Simulation summary

Compound & Space group & System & Method & Result \\
\hline
monoclinic As$_2$PSr & C2/m & - & r²SCAN & ρ 4.56 g/cc; E$_{hull}$ (compound itself excluded from the hull) 11 meV/atom; cohesive energy E$_c$ 3.47 eV/atom; density of states at the Fermi energy 0.01 per eV per atom \\
ilmenite potassium metaantimonate & - & - & DD-r²SCANH with spin-orbit coupling & computed band gap 6.48 eV \\
Zr3GaN & Cmcm & - & r²SCAN & r2SCAN electron-phonon resistivity at 300 K in the lowest-resistivity direction, including any SOC correction 17.46 μΩ cm \\
tetragonal CuGaTe$_4$Zn$_2$ & I$\bar{4}$2m & - & an independent-particle absorption spectrum (r²SCAN, shifted to HSE06's gap) & computed energy of the absorption threshold above the fundamental gap 0.12 eV; birefringence Δn at 589 nm 0.072; n(589 nm) 3.37 \\
orthorhombic O$_{12}$Ru$_3$Sr$_4$ & Pmn2$_1$ & (010)-oriented surface & r²SCAN & surface energy γ 0.60 J/m^2 \\
monoclinic SSb & P2$_1$/c & - & HSE06 with spin-orbit coupling & HSE06+SOC band gap 0.52 eV; signed inversion gap at the HSE06 level (positive if normal, negative if inverted) 0.52 eV; topologically nontrivial band gap calculated with HSE06 0.00 eV \\
tetragonal In$_4$Sb$_3$Se & I4/mmm & - & r²SCAN+rVV10 & magnetic moment per atom 0.00 μ_B/atom \\
tetragonal As$_4$BeMgSn$_2$ & I$\bar{4}$ & - & r²SCAN+rVV10 & magnetic moment per atom 0.00 μ_B/atom \\